Calculations on tetrakis(ethylmethylamido)hafnium adsorbed on a full inhibitor layer of ethanol (bound by EtOH + OH* → C2H5O* + H2O; 5.9 per nm²), less one molecule per cell, on amorphous HfO₂ with 6.7 OH/nm² (1.19 nm² surface unit cell) with transition-state theory on ωB97M-V//r2SCAN+rVV10 (remark: not checked against measurements; crowded by its periodic images; one patch of a glass that a learned potential made; with estimated vibrations) yield a molecular desorption activation energy from the local Arrhenius slope at 250 °C of 1.02 eV, a log10 of the rate coefficient for molecular desorption in s⁻¹ at 150 °C of 8.2, a log10 of the rate coefficient for molecular desorption in s⁻¹ at 250 °C of 10.6 and a log10 of the rate coefficient for molecular desorption in s⁻¹ at 350 °C of 12.2.